Computed values

## diamond cubic Si [Fd-3m], Zn on Si's site next to interstitial Co, charge 0, spin 1/2, about Cs symmetry, nucleus: Si with 4 Si at 2.33 to 2.39 Å and 1 Co at 2.46 Å, 2.46 Å from the atom with the most spin
r2SCAN on HSE06 geometries results
remark: the ground state is unsure; may be spin-contaminated; the isotropic part lacks core polarization
isotropic HFCC of ²⁹Si: -24.3 MHz
anisotropic ²⁹Si hyperfine constant b (A∥ = a + 2b): 3.27 MHz

## 4H-SiC [P63mc], Be on Si's site next to interstitial H, 4H polytype, charge 0, spin 1/2, on the quasi-cubic site of Si, about C1 symmetry, nucleus: Si with 4 C at 1.87 to 1.90 Å, 1.87 Å from the atom with the most spin
HSE06 results
remark: the isotropic part lacks core polarization
isotropic HFCC of ²⁹Si: 18.4 MHz
anisotropic ²⁹Si hyperfine constant b (A∥ = a + 2b): -1.23 MHz